DFT results

* amorphous InGaZnO4, In atom (with a share of the trapped electrons; neighbours O at 2.04, 2.12, 2.16, 2.29 and 2.52 Å; nearest metal In at 2.85 Å; 4.98 Å from the defect) at interstitial H (charge -1; as a hydroxyl; nearest metals Ga at 2.7 Å, In at 2.8 Å, In at 2.8 Å, Zn at 2.9 Å and In at 2.9 Å): r2SCAN ΔSCF (remark: not checked against measurements; a learned potential made the glass; it may ionize in a larger cell; metals trap two of the electrons, and in HSE06 such forms are almost never as stable as charge +1; without the cell's charged background, about 0.2 eV higher per unit of positive charge) In 3d core-level binding energy shift relative to the In average in the defect-free film -0.70 eV